Calculated properties

Calculations on a Cu substitutional on Hf (CuHf) in monoclinic hafnia in P21/c (spin-1/2 defect with net charge -2, Cu in an off-center position) with hybrid DFT (HSE06) yield a shortest Cu–O distance among the neighbors of Cu and of its initial site of 1.90 Å, a Cu–O stretching force constant for the nearest O among the neighbors of Cu and of its initial site of 7.6 eV/Å², a d(Cu–O) for the 2nd closest O neighboring Cu or its starting site of 1.92 Å, a Cu–O bond-stretching force constant k (2nd closest O among the neighbours of Cu and of its original site) of 6.3 eV/Å², a Cu–O distance for the 3rd nearest O atom among the neighbors of Cu and of its initial site of 1.95 Å and a Cu–O stretching force constant for the 3rd nearest O among the neighbors of Cu and of its initial site of 5.1 eV/Å².